{"formula": "amorphous Al2O3 film surface with an areal OH density of 7.2/nm²", "case": "reaction O-[C4H12NSi]* + MoO2Br2 → O-MoOBr2(O[C4H12NSi])* at a full inhibitor layer of bis(dimethylamino)dimethylsilane (bound by SiMe2(NMe2)2 + H* → SiC4H12N* + C2H7N; 1.8 per nm²), 10 Pa gas pressure, 1.11 nm² cell", "xc": "transition-state theory on HSE06-D3(BJ)//r2SCAN+rVV10", "remark": "not checked against measurements; from a constrained structure, not a true saddle; one patch of a glass that a learned potential made; the slab has a lower form; with estimated vibrations", "base-10 logarithm of the unimolecular rate constant from the adsorbed state in s⁻¹ at 400 °C": -7.0}
{"formula": "gas-phase dissociative electron attachment e⁻ + SbH2(OMe) → SbH2 + OCH3⁻", "xc": "B2GP-PLYP-D3(BJ)//ωB97X-D3(BJ)", "remark": "not checked against measurements", "thermodynamic energy threshold E_thr at 0 K [eV]": 1.24}
{"formula": "InGaZnO4 quenched into the amorphous state at 3 K ps⁻¹", "case": "O atom (bonded to 1 In, 1 Ga and 1 Zn; 3.66 Å from the defect) at interstitial H (charge -1; as H on metal; nearest metals In at 1.8 Å, Ga at 2.7 Å, Zn at 2.9 Å, Ga at 2.9 Å and In at 2.9 Å)", "xc": "r2SCAN meta-GGA", "remark": "such values missed their lab check; a learned potential made the glass; usually not the lowest form at this charge; includes a lasting rearrangement of the glass", "¹⁷O quadrupolar coupling constant C_Q [MHz]": 5.73, "asymmetry parameter η of the electric field gradient tensor": 0.34}
{"formula": "model native oxide of Cu: Cu2O(100), bridging OH coverage 5.6 per nm²", "case": "reaction C2H5O* + H2 → EtOH + H* at a full inhibitor layer of ethanol (bound by EtOH + OH* → C2H5O* + H2O; 5.6 per nm²), simulation cell cross-section 1.43 nm²", "xc": "rev-vdW-DF2//r2SCAN+rVV10", "remark": "r2SCAN+rVV10 missed its lab check on layers' densities and losses; the gaseous product is hardly bound there", "E(adsorbed products) − E(separated reactants) [eV]": 0.72}
{"formula": "the reaction BHCl* → BCl* + H* on Rh(211)", "xc": "r2SCAN+rVV10//rev-vdW-DF2", "remark": "not checked against measurements; the slab's lower magnetic state isn't used", "reaction energy E_rxn, non-interacting separate adsorbates [eV]": -0.47}
{"formula": "aqueous reaction H2O + H8Si4 (SMILES [SiH2]1[SiH2][SiH2][SiH2]1) → SiH2(OH)(SiH2SiH2SiH3)", "case": "un-ionized molecules at 1 M in pure water, without explicit solvation", "xc": "LC-ωPBE-D3(BJ)/SMD//B3LYP-D4", "remark": "checked against only a few measurements", "G(products) − G(reactants) at 25 °C [kJ/mol]": -89.0}
{"formula": "regular Si-Si bond with added F near the interface of SiO2 on Si(001)", "case": "0.2 Å from interface 2 on the amorphous SiO2 side", "xc": "TASK", "remark": "one site in one model; a metastable level in HSE06; the passivant doesn't stay bonded at the defect; the same calculation in HSE06 missed its lab check", "ε(+1/0) − E_VBM, Si [eV]": 0.67, "ε(0/-1) − E_VBM, Si [eV]": 0.19}
{"formula": "gas-phase ligand exchange Pt(CH3)2(cod) + AlH3 → PtH(CH3)(cod) + AlH2(CH3)", "case": "cod: 1,5-cyclooctadiene", "xc": "ωB97M-V//ωB97X-D3(BJ)", "remark": "not checked against measurements; one step's saddle wasn't found in DFT", "enthalpy of the singlet transition state for step 1 of 2 relative to the separated reactants at 298 K [kJ/mol]": -56.2}
{"formula": "SiFN(CH3)2/NiSi(111) with mixed Ni/Si termination", "xc": "optB88-vdW//rev-vdW-DF2", "remark": "the same calculation in rev-vdW-DF2 missed its lab check; the surface itself rearranges", "formation energy w.r.t. CH4(g), NH3(g), SiH4(g), HF(g) and H2(g) [eV]": -1.20}
{"formula": "MgO", "case": "sulfur substitutional on oxygen, total magnetic moment 0 μB for q = +4 and 1 μB for q = +3", "xc": "DD-r2SCAN", "remark": "a lower electronic state was found; one charge is never the lowest (negative U); an unsure charge correction; such values missed their lab check", "reorganisation energy λ for q = +4, starting at the q = +3 equilibrium geometry [eV]": 3.79, "reorganisation energy λ for q = +3, starting at the q = +4 equilibrium geometry [eV]": 3.24}
{"formula": "Mo(NMe2)4 adsorbed on TiN(111), with a full layer of O in the places of the next N", "case": "molecularly adsorbed at 1.08 per nm²", "xc": "r2SCAN+rVV10", "remark": "an idealized termination; a bond of the surface opens", "net Bader charge of the adsorbate [e]": 0.34, "work function change upon adsorption [eV]": -3.05}
{"formula": "wurtzite Ga0.75Sc0.25N with oxygen substituted on 12.5% of anion sites and a compensating cation-vacancy concentration of 4.17% of cation sites", "case": "0 GPa, Ga34Sc12N42O6 quasirandom supercell, single configuration", "xc": "r2SCAN+rVV10", "cell volume divided by the number of cation sites [Å³]": 24.06, "ratio of the c to the a lattice parameter": 1.573, "average internal parameter u": 0.3910}